Computed values

At the PBE level, PdCd₃ in Pm-3m shows a volume per atom of 19.2 Å3/atom.
At the MACE-MPA-0 (machine-learned potential) level, SnGe3Si2N8 in Pm (+0.75% uniaxial strain along [100]) shows a volume per atom of 12.6 Å3/atom.
According to PBEsol, Sn₃O in P312 has a volume per atom of 22.3 Å3/atom.
According to PBEsol, RuIrSi4 in P4/mmm has a volume per atom of 15.0 Å3/atom.
According to PBEsol, ordered InSb₀.₂₅As₀.₇₅ in P-43m has a volume per atom of 29.8 Å3/atom.
At the PBEsol level, CuAu-I ordered In₀.₅Ga₀.₅As in P-4m2 shows a volume per atom of 25.4 Å3/atom.
At the PET-OMAD-S (machine-learned potential) level, ordered Sn₀.₂₅Ge₀.₇₅C in Pm shows a volume per atom of 13.2 Å3/atom.
At the PET-OMAD-S (machine-learned potential) level, Ti2GaSeS2 in C2 shows a volume per atom of 16.1 Å3/atom.